compound	symmetry	case	method	result	measured
orthorhombic Li2Sr2CTe(1 0 0) slab	Pmn2_1	d_slab = 6.2 Å	DFT (PBEsol)	surface energy 0.30 J/m²	-
orthorhombic TlPbI3(1 1 0) slab	Cmcm	d_slab = 17.5 Å	r2SCAN meta-GGA	ionization potential 6.20 eV	-
romarchite (SnO)	-	atomically thin sheet, 1L	PBE+D3	electron affinity 2.38 eV	SnO (P4/nmm): electron affinity = 3.8 eV (printed film about 4 nm thick, UPS)
YTiGe	P4/nmm	neutral Y vacancy, 24-atom cell	r2SCAN meta-GGA	density of states within about 0.4 eV of the Fermi level 0.970 states/eV per atom	-
hexagonal NbS2	P6_3/mmc	-	PBE+D3(BJ)	lattice constant a 3.299 Å; lattice constant c 11.52 Å; density 4.802 g/cm³; mean distance to the nearest neighbour 2.464 Å; mean spacing of the layers 5.760 Å	a = 3.31, c = 11.89 Å (hexagonal, two-layer), density = 4.41 g/cm³ (hexagonal)
body-centered tetragonal In(0 0 1) slab	-	d_slab = 4.6 Å	PET-MAD-S 1.6 (machine-learned potential)	surface energy 0.48 J/m²	In (I4/mmm): mean surface energy = 0.674 J/m² (high temperature, near melting point)
monoclinic Ni2Pt4GeSi5	Pm	-	DFT (PBE)	energy of formation -0.48 eV per atom	-
rhombohedral Ge13Si	R3m	-	DFT (PBEsol)	energy of formation 0.01 eV per atom	-